Simulation summary

- WMoO5 [Amm2]: PBEsol calculated density 6.511 g/cm³, mean nearest-neighbour distance 1.898 Å, cell length a 3.784 Å, cell length b 3.742 Å, lattice parameter c 12.96 Å, mean bond length between the Mo site and its 5 nearest neighbours 1.924 Å
- ordered Hf0.25Ti0.75N [Cmmm]: r2SCAN electronic density of states near the Fermi level (within about 0.2 eV) 0.409 states/eV per atom